{"compound": "rhombohedral BaTiO3(11-20)/tetragonal InGaAs2(100) [zincblende (110)] interface", "method": "r2SCAN+rVV10 with HSE06 band edges", "valence-band offset (BaTiO3 minus InGaAs2) [eV]": -3.90, "conduction-band offset (BaTiO3 minus InGaAs2) [eV]": -0.791}
{"compound": "trigonal AgScSe2(10-12)/monoclinic Al2Ge2O7(100) interface", "method": "r2SCAN+rVV10 with HSE06 band edges", "valence-band offset (AgScSe2 minus Al2Ge2O7) [eV]": 3.28, "conduction-band offset (AgScSe2 minus Al2Ge2O7) [eV]": -1.03}
{"compound": "P4/nmm LaSF(101) on C2/c Li3TaO4(010), fit 4", "method": "r2SCAN+rVV10 with HSE06 band edges", "valence-band offset (LaSF minus Li3TaO4) [eV]": 1.60, "conduction-band offset (LaSF minus Li3TaO4) [eV]": -2.20}
{"compound": "tetragonal PbTiO3(100)/cubic ZnAl2O4(100) interface", "method": "r2SCAN+rVV10 with HSE06 band edges", "valence-band offset (PbTiO3 minus ZnAl2O4) [eV]": 1.55, "conduction-band offset (PbTiO3 minus ZnAl2O4) [eV]": -1.63}
{"compound": "trigonal Li2CeP2(0001)/rhombohedral RbTbSe2(0001) interface", "method": "r2SCAN+rVV10 with HSE06 band edges", "remark": "4f levels left out", "valence-band offset (Li2CeP2 minus RbTbSe2) [eV]": -0.766, "conduction-band offset (Li2CeP2 minus RbTbSe2) [eV]": -1.87}
{"compound": "F-43m ZnS(110) on Fd-3m La2Zr2O7(110)", "method": "r2SCAN+rVV10 with HSE06 band edges", "valence-band offset (ZnS minus La2Zr2O7) [eV]": 1.49, "conduction-band offset (ZnS minus La2Zr2O7) [eV]": -0.649}
{"compound": "trigonal CdAs2O6(10-10)/cubic Ge(111) interface", "method": "r2SCAN+rVV10 with HSE06 band edges", "valence-band offset (CdAs2O6 minus Ge) [eV]": -3.66, "conduction-band offset (CdAs2O6 minus Ge) [eV]": -0.110}
{"compound": "cubic HfO2(110)/tetragonal CdZnTe2(112) [zincblende (110)] interface", "method": "r2SCAN+rVV10 with HSE06 band edges", "valence-band offset (HfO2 minus CdZnTe2) [eV]": -3.03, "conduction-band offset (HfO2 minus CdZnTe2) [eV]": 0.874}
{"compound": "rhombohedral KBrO3(11-20)/tetragonal Ba2OTe(001) interface", "method": "r2SCAN+rVV10 with HSE06 band edges", "valence-band offset (KBrO3 minus Ba2OTe) [eV]": -3.08, "conduction-band offset (KBrO3 minus Ba2OTe) [eV]": -0.713}
{"compound": "stannite-type Cu2CdSnTe4(001)/hexagonal Ba4Ta2O9(10-12) interface", "method": "r2SCAN+rVV10 with HSE06 band edges", "valence-band offset (Cu2CdSnTe4 minus Ba4Ta2O9) [eV]": 2.38, "conduction-band offset (Cu2CdSnTe4 minus Ba4Ta2O9) [eV]": -2.70}
{"compound": "cubic CdTe(110)/hexagonal LiO(10-12) interface", "method": "r2SCAN+rVV10 with HSE06 band edges", "valence-band offset (CdTe minus LiO) [eV]": 1.48, "conduction-band offset (CdTe minus LiO) [eV]": -1.59}
{"compound": "cubic CrN(100)/tetragonal ZnSiAs2(101) interface", "method": "r2SCAN+rVV10 with HSE06 band edges", "valence-band offset (CrN minus ZnSiAs2) [eV]": -0.247, "conduction-band offset (CrN minus ZnSiAs2) [eV]": -0.322}
{"compound": "layered perovskite Ca3Ti2O7(100)/cubic MgS(100) interface", "method": "r2SCAN+rVV10 with HSE06 band edges", "valence-band offset (Ca3Ti2O7 minus MgS) [eV]": -1.98, "conduction-band offset (Ca3Ti2O7 minus MgS) [eV]": -1.78}
{"compound": "hexagonal BN(0001)/rhombohedral RbLaO2(0001) interface", "method": "r2SCAN+rVV10 with HSE06 band edges", "valence-band offset (BN minus RbLaO2) [eV]": -4.03, "conduction-band offset (BN minus RbLaO2) [eV]": -3.26}
{"compound": "monoclinic ScAl3N4(010) [wurtzite (11-20)]/chalcopyrite CaGeN2(100) interface", "method": "r2SCAN+rVV10 with HSE06 band edges", "valence-band offset (ScAl3N4 minus CaGeN2) [eV]": -0.733, "conduction-band offset (ScAl3N4 minus CaGeN2) [eV]": 0.297}
{"compound": "wolframite-type InNbO4(010)/trigonal BaSb2O6(10-11) interface", "method": "r2SCAN+rVV10 with HSE06 band edges", "valence-band offset (InNbO4 minus BaSb2O6) [eV]": 0.367, "conduction-band offset (InNbO4 minus BaSb2O6) [eV]": 0.371}
{"compound": "orthorhombic LaScO3(001)/cubic BaSnO3(110) interface", "method": "r2SCAN+rVV10 with HSE06 band edges", "valence-band offset (LaScO3 minus BaSnO3) [eV]": 0.464, "conduction-band offset (LaScO3 minus BaSnO3) [eV]": 3.72}
{"compound": "tetragonal Sr4P2O(001)/cubic BaSnO3(100) interface", "method": "r2SCAN+rVV10 with HSE06 band edges", "valence-band offset (Sr4P2O minus BaSnO3) [eV]": 2.96, "conduction-band offset (Sr4P2O minus BaSnO3) [eV]": 2.29}
{"compound": "rhombohedral NaYS2(10-14)/cubic BaSnO3(100) interface", "method": "r2SCAN+rVV10 with HSE06 band edges", "valence-band offset (NaYS2 minus BaSnO3) [eV]": 1.64, "conduction-band offset (NaYS2 minus BaSnO3) [eV]": 2.24}
{"compound": "columbite-type CaNb2O6(010)/t-ZrO2(001) interface", "method": "r2SCAN+rVV10 with HSE06 band edges", "valence-band offset (CaNb2O6 minus ZrO2) [eV]": -0.0699, "conduction-band offset (CaNb2O6 minus ZrO2) [eV]": -0.477}
{"compound": "rhombohedral LiRhO2(10-14)/monoclinic Ga2O3(100) interface", "method": "r2SCAN+rVV10 with HSE06 band edges", "valence-band offset (LiRhO2 minus Ga2O3) [eV]": 2.29, "conduction-band offset (LiRhO2 minus Ga2O3) [eV]": 1.51}
{"compound": "α-B6O(0001)/TiO2(101) (P42/mnm) interface", "method": "r2SCAN+rVV10 with HSE06 band edges", "valence-band offset (B6O minus TiO2) [eV]": 0.448, "conduction-band offset (B6O minus TiO2) [eV]": -0.123}
{"compound": "I-4 ZnAl2Te4(100) on P63/mmc MoSe2(0001)", "method": "r2SCAN+rVV10 with HSE06 band edges", "valence-band offset (ZnAl2Te4 minus MoSe2) [eV]": -0.792, "conduction-band offset (ZnAl2Te4 minus MoSe2) [eV]": 0.00232}
{"compound": "trigonal Si3N4(10-10)/rhombohedral BaTiO3(11-20) interface", "method": "r2SCAN+rVV10 with HSE06 band edges", "valence-band offset (Si3N4 minus BaTiO3) [eV]": 1.99, "conduction-band offset (Si3N4 minus BaTiO3) [eV]": 4.47}
{"compound": "orthorhombic K2PtS2(011)/hexagonal AlN(10-10) interface", "method": "r2SCAN+rVV10 with HSE06 band edges", "valence-band offset (K2PtS2 minus AlN) [eV]": 1.06, "conduction-band offset (K2PtS2 minus AlN) [eV]": -2.17}
{"compound": "hexagonal MoS2(0001)/tetragonal CaO2(001) interface", "method": "r2SCAN+rVV10 with HSE06 band edges", "valence-band offset (MoS2 minus CaO2) [eV]": 0.926, "conduction-band offset (MoS2 minus CaO2) [eV]": -2.74}
{"compound": "F-43m BeS(110) on R-3c Al2O3(01-12)", "method": "r2SCAN+rVV10 with HSE06 band edges", "valence-band offset (BeS minus Al2O3) [eV]": 3.02, "conduction-band offset (BeS minus Al2O3) [eV]": -1.10}
{"compound": "tetragonal CdZnTe2(001) [zincblende (100)]/cubic LiBr(100) interface", "method": "r2SCAN+rVV10 with HSE06 band edges", "valence-band offset (CdZnTe2 minus LiBr) [eV]": 2.32, "conduction-band offset (CdZnTe2 minus LiBr) [eV]": -2.28}
{"compound": "trigonal BaMg2Bi2(0001)/cubic InP(111)A interface, lattice match 2", "method": "r2SCAN+rVV10 with HSE06 band edges", "valence-band offset (BaMg2Bi2 minus InP) [eV]": 0.862, "conduction-band offset (BaMg2Bi2 minus InP) [eV]": 0.0499}
{"compound": "Pnma Sb2S3(100) on F-43m SiGe(110)", "method": "r2SCAN+rVV10 with HSE06 band edges", "valence-band offset (Sb2S3 minus SiGe) [eV]": -1.28, "conduction-band offset (Sb2S3 minus SiGe) [eV]": -0.499}
{"compound": "Fm-3m KH(110) on I-42d AgGaSe2(101)", "method": "r2SCAN+rVV10 with HSE06 band edges", "valence-band offset (KH minus AgGaSe2) [eV]": -0.768, "conduction-band offset (KH minus AgGaSe2) [eV]": 2.35}
{"compound": "P63/mmc GaSe(0001) on P63/mmc WSe2(0001)", "method": "r2SCAN+rVV10 with HSE06 band edges", "valence-band offset (GaSe minus WSe2) [eV]": -0.356, "conduction-band offset (GaSe minus WSe2) [eV]": 0.0225}